crystal & system & theory & remark & tin-119 hyperfine tensor eigenvalue with the smallest absolute value [MHz] & intermediate-magnitude principal value of the ¹¹⁹Sn hyperfine tensor [MHz] & principal ¹¹⁹Sn hyperfine coupling constant of largest magnitude [MHz] \\
\hline
rutile tin dioxide & N-Sb pair (N_O–Sb_Sn), charge +1, spin 1/2, about Cs symmetry, nucleus: Sn with 6 O at 2.05 to 2.09 Å, 4.71 Å from the atom with the most spin & HSE06 & the isotropic part lacks core polarization & 16.6 & 16.6 & 18.5 \\